DFT results

Fe₃Ir (001) [P4/mmm], FeIr-terminated, with 2 Fe beneath by r2SCAN → E_vac − EF 4.37 eV
Gd₅Au₂Sb (101) [I4/mcm], terminated by half a layer of Gd, with Gd and Au beneath by r2SCAN → E_vac − EF 2.90 eV
Ge₂Se₃ (0001) [R3̄m], Se-terminated, with Ge beneath by r2SCAN+rVV10 → E_vac − EF 5.15 eV
ScNiCuSi2 [I-4m2], (101) surface, ending in half a plane of Sc over Ni by r2SCAN → E_vac − EF 3.77 eV
Cu₂TiTe₃ (100) [C2/m], Cu-terminated, with 2 Te beneath by r2SCAN → E_vac − EF 4.51 eV
Chevrel-phase BaMo₆S₈ (101̄1), terminated by half a layer of Ba, with S beneath by r2SCAN → E_vac − EF 3.64 eV
Mn₃GeC (111) [Pm3̄m], C-terminated, with Mn₃Ge beneath by r2SCAN → E_vac − EF 4.94 eV
TmNi4In [F-43m], (111) surface, ending in 3 Ni over Tm by r2SCAN → E_vac − EF 4.83 eV
D03 TaW₃ (100), terminated by half a layer of W, with TaW beneath by r2SCAN → E_vac − EF 3.74 eV
Nb₃VSe₆ (101̄0) [P6₃22], terminated by half a layer of Nb₂Se₄, with Nb₂VSe₄ beneath by r2SCAN → E_vac − EF 4.53 eV
MgTaCoIr (111) [F4̄3m], Co-terminated, with Ta beneath by r2SCAN → E_vac − EF 4.49 eV
ScNi₂Al (111) [Fm3̄m], Ni-terminated, with Al beneath by r2SCAN → E_vac − EF 4.36 eV
LaPtGa₂Ge (001) [I4mm], La-terminated, with Ge beneath by r2SCAN → E_vac − EF 2.63 eV
Mg₃Rh₄Sb (112̄0) [R3̄m], Mg₃Rh₄Sb-terminated, with Mg₃Rh₄Sb beneath by r2SCAN → E_vac − EF 4.33 eV
K₂CdPb (001) [Cmcm], terminated by half a layer of Cd, with K₂Pb beneath by r2SCAN → E_vac − EF 3.03 eV
Gd₂Au₂Sn (110) [P4/mbm], terminated by 2 Sn, with Gd beneath by r2SCAN → E_vac − EF 4.38 eV
LaAuIn (0001) [P6̄2m], La₃Au-terminated, with Au₂In₃ beneath by r2SCAN → E_vac − EF 2.78 eV
MnPdGe (101̄0) [P6̄2m], Mn-terminated, with Ge beneath by r2SCAN → E_vac − EF 4.39 eV
YbMo2Al4 [I4/mmm], (101) surface, ending in half a plane of Yb over Mo by r2SCAN → E_vac − EF 3.26 eV
ZrCr2 [I41/amd], (110) surface, ending in 2 Cr over Zr by r2SCAN → E_vac − EF 4.04 eV
BaPd₅ (101̄1) [P6/mmm], Pd-terminated, with Pd and Pd beneath by r2SCAN → E_vac − EF 4.39 eV
SrMo₆Se₄S₄ (001) [P1], terminated by half a layer of Sr, with Se and MoS beneath by r2SCAN → E_vac − EF 3.99 eV
Sc3ZrAl8 [R3m], (01-12) surface, ending in 2 Sc over 2 Al by r2SCAN → E_vac − EF 3.62 eV
Pt₄AlSi₃ (001) [Pm], Si-terminated, with Pt beneath by r2SCAN → E_vac − EF 4.79 eV
Sc₂Mg₂Ag₂AuZn (101) [P4̄m2], terminated by half a layer of Ag, with 2 Sc beneath by r2SCAN → E_vac − EF 3.38 eV
Mn₂CoIn (011) [Imm2], terminated by half a layer of Mn, with Mn and Co beneath by r2SCAN → E_vac − EF 3.72 eV
Y₂Co₃Ni (101̄1) [R3̄m], Co-terminated, with Y beneath by r2SCAN → E_vac − EF 3.18 eV
ScTi₂N₃ (001) [Immm], terminated by half a layer of ScN, with TiN beneath by r2SCAN → E_vac − EF 1.92 eV
MgIr₃Ga₂ (001) [P4/mmm], Mg-terminated, with Ir beneath by r2SCAN → E_vac − EF 2.62 eV
Hf₂TlC MAX phase (0001), Hf-terminated, with C beneath by r2SCAN → E_vac − EF 4.73 eV
Ti₆Ni₇Al₁₆ (100) [Fm3̄m], terminated by 4 Al, with Ti₄Ni₃ beneath by r2SCAN → E_vac − EF 4.25 eV
Ca₂MnIr₃ (101̄1) [R3̄m], terminated by half a layer of Ir, with Ca beneath by r2SCAN → E_vac − EF 2.69 eV